DFT-HSE06 gives Ag2 Ba1 S2 Se1 Sr1 (Cm) a calculated smallest direct gap of 1.967 eV.
GW (G0W0@r2SCAN) gives ordered Cd0.5Mg0.5S0.5Se0.5 (P-4m2) a calculated smallest direct gap of 3.153 eV.
HISS+SOC predicts that Br4 Fr1 K3 (Cmmm) (fixed FrK3Cl4 cell) has a calculated smallest direct gap of 5.791 eV.
DFT-HSE06 gives Cs5F4Cl (C2/m) (+3.38% shear strain between [100] and [010]) a calculated smallest direct gap of 6.532 eV.
B3LYP+SOC gives Pb7 S5 Se2 (R-3m) a calculated smallest direct gap of 0.877 eV.
evGW@r2SCAN gives Ge1 Mg1 O6 Sc2 (R-3) (fixed MgY2GeO6 cell) a calculated smallest direct gap of 7.311 eV.
HSE12s gives GeS2 (Fdd2) (+0.8% uniaxial strain along [010]) a calculated smallest direct gap of 3.753 eV, an energy relative to the unstrained cell of 0.321 meV/atom and a uniaxial stress, positive in tension of 0.467 GPa.
GLLB-SC predicts that CaMg2Sb2 (P-3m1) (+3% biaxial strain in the (0001) plane, other dimensions held) has a calculated smallest direct gap of 2.010 eV.
QSGW gives rhombohedral lithium metaniobate (R3c) ([0001] axis strained uniaxially by +1.2%) a calculated smallest direct gap of 6.308 eV. In experiments on unstrained LiNbO3 (R3c), the smallest direct gap is 3.8 eV (single crystal, optical absorption).
DFT-HSE06 gives Bi2 Ge1 Te4 (R-3m) ([1-100] axis strained uniaxially by +1.5%) a calculated smallest direct gap of 0.978 eV. As measured, unstrained Bi2 Ge1 Te4 (R-3m) has a band gap of 0.18 eV.
HISS+SOC predicts that CsIn4Cl5 (I4/m) has a calculated smallest direct gap of 3.129 eV.
DFT-PBEsol predicts that Au1 Cu1 F6 (R-3) (+3% [0001]/[11-20] shear strain) (remark: doubtful: the gap is so narrow that the bands may be crossed or inverted) has a calculated smallest direct gap of 0.325 eV.